crystal	symmetry	case	functional	remark	change in the work function from the clean surface's [eV]
Mo	No. 229	lead impurity atom on the (110) facet, stepped (5 4 -1) surface without reconstruction, 11.5 Å terraces, step edges parallel to [1-11] and decorated with Pb adatoms 8.1 Å apart	DFT (PBEsol)	converged only to about 0.04 eV	0.01